crystal, space group, theory, result
RbSn3As3, Pnma, r2SCAN+rVV10, "lattice thermal conductivity along the a axis at 300 K from the Boltzmann transport equation with r2SCAN 0.89 W m⁻¹ K⁻¹; lattice thermal cond. κ_latt ∥ b (T = 300 K, r2SCAN, Boltzmann eq.) 3.49 W m⁻¹ K⁻¹; lattice thermal conductivity κL in the c direction at 300 K from the phonon BTE with the r2SCAN functional 0.44 W m⁻¹ K⁻¹; MFP below which phonons contribute 50% of κ_lat at 300 K (r²SCAN, BTE) 17.9 nm; r2SCAN-BTE orientationally averaged lattice thermal conductivity at 300 K in the isotopically pure limit 1.64 W m⁻¹ K⁻¹; Γ_4ph/Γ_total of heat-carrying phonons at 300 K (r2SCAN, BTE) 12.0 %"
Zn2TiON2, "P2_1, #4", r²SCAN, density ρ 5.15 g/cc; E_compound − E_competing phases -11 meV/atom; cohesive energy 4.61 eV atom⁻¹